First-principles data

formula  symmetry  case  theory  result  observed
FeNi2Co2Pt4  Cm  -  DFT (r2SCAN)  volumetric mass density 15.03 g/cm3; ⟨dNN⟩ 2.587 Å; lattice parameter a 8.238 Å; lattice parameter b 3.791 Å; length of lattice vector c 7.915 Å; lattice angle β of the conventional cell 106.7 °  -
B₃Al₅As₃P₅  R3m  -  DFT (r2SCAN)  volumetric mass density 3.150 g/cm3; ⟨dNN⟩ 2.193 Å; lattice parameter a 3.685 Å; length of lattice vector c 73.56 Å; mean distance between the phosphorus site and the 4 closest atoms 2.255 Å  -
TiGeSeTe₃  Cmc2₁  -  r2SCAN+D3(BJ)  volumetric mass density 5.896 g/cm3; ⟨dNN⟩ 2.612 Å; lattice parameter a 3.839 Å; lattice parameter b 16.69 Å; length of lattice vector c 10.24 Å; mean distance between the titanium site and the 8 closest atoms 2.824 Å  -
B1 ZrN  -  -  DFT (r2SCAN)  volumetric mass density 7.247 g/cm3; ⟨dNN⟩ 2.293 Å; lattice parameter a 4.586 Å; mean distance between the zirconium site and the 6 closest atoms 2.293 Å  density = 7.3 g/cm³ (B1, X-ray), a = 4.577 Å (fcc)
Hf₄GaO₈  F-43m  -  DFT (r2SCAN)  volumetric mass density 7.763 g/cm3; ⟨dNN⟩ 2.137 Å; lattice parameter a 9.205 Å; average distance from the O site to the atoms in its nearest-neighbour shell 2.155 Å  -
C₂₅H₂₃NSe  C2  -  rVV10  volumetric mass density 1.470 g/cm3; ⟨dNN⟩ 1.157 Å; lattice parameter a 17.96 Å; lattice parameter b 7.045 Å; length of lattice vector c 17.22 Å; lattice angle β of the conventional cell 120.3 °  -
LuV₂  P6/mmm  -  DFT-PBEsol  volumetric mass density 8.939 g/cm3; ⟨dNN⟩ 2.710 Å; lattice parameter a 4.499 Å; length of lattice vector c 2.934 Å; mean distance between the lutetium site and the 2 closest atoms 2.934 Å  -
zinc-blende Si₀.₅Ge₀.₅  F-43m  -  hybrid DFT (HSE06)  volumetric mass density 3.922 g/cm3; ⟨dNN⟩ 2.401 Å  -
B2 AgSc  Pm-3m  -1% biaxial strain in the (001) plane  DFT-PBEsol  volumetric mass density 6.583 g/cm3; ⟨dNN⟩ 2.926 Å; shortest bond length from Ag to its first coordination sphere 2.926 Å; largest Ag–ligand distance in the first coordination shell 2.926 Å; relative change in the (001) interplanar spacing 1.612 %  -
Sr₂YBiO₂Te₃  Cm  -  hybrid DFT (HSE06)  volumetric mass density 5.852 g/cm3; ⟨dNN⟩ 2.493 Å; lattice parameter a 14.33 Å; lattice parameter b 4.280 Å; length of lattice vector c 9.652 Å; lattice angle β of the conventional cell 121.6 °  -
Cu2CdSnSe3Te  Aem2  -  DFT (r2SCAN)  volumetric mass density 5.781 g/cm3; ⟨dNN⟩ 2.496 Å; lattice parameter a 8.440 Å; lattice parameter b 8.412 Å; length of lattice vector c 11.70 Å  -
TiSn₂TaO₆  Fm-3m  -  DFT (r2SCAN)  volumetric mass density 7.358 g/cm3; ⟨dNN⟩ 2.157 Å; lattice parameter a 7.977 Å; mean distance between the titanium site and the 6 closest atoms 1.990 Å  -
YbLa2O4I  P4/mmm  -  DFT (r2SCAN)  volumetric mass density 6.707 g/cm3; ⟨dNN⟩ 2.482 Å; lattice parameter a 4.100 Å; length of lattice vector c 9.453 Å; mean distance between the lanthanum site and the 4 closest atoms 2.272 Å  -
GaSb2Se  R3m  -  DFT-PBEsol  volumetric mass density 6.410 g/cm3; ⟨dNN⟩ 2.735 Å; lattice parameter a 3.977 Å; length of lattice vector c 22.25 Å; shortest interatomic distance involving Ga 2.598 Å  -
Pt₂Cu₃  R-3m  -  DFT (r2SCAN)  volumetric mass density 14.52 g/cm3; ⟨dNN⟩ 2.557 Å; lattice parameter a 2.681 Å; length of lattice vector c 32.02 Å; mean distance between the platinum site and the 12 closest atoms 2.728 Å  -
Lu₆In₂O  Fm-3m  (001) plane strained biaxially by +1%  DFT (r2SCAN)  volumetric mass density 10.21 g/cm3; ⟨dNN⟩ 2.570 Å; shortest bond length from In to its first coordination sphere 3.329 Å; largest In–ligand distance in the first coordination shell 3.361 Å; relative change in the (001) interplanar spacing -0.917 %  -